crystal  space group  method  formation energy [eV/atom]  experiment
Nb<sub>3</sub>CAs  No. 63  r2SCAN  -0.67  -
SnSe  No. 36  r2SCAN+rVV10  -0.47  SnSe (Pnma): formation enthalpy = -94.1 kJ/mol (298 K)
TcSb  No. 198  r2SCAN  0.12  -
Rb2HgTe2  Ibam  r2SCAN+rVV10  -0.90  -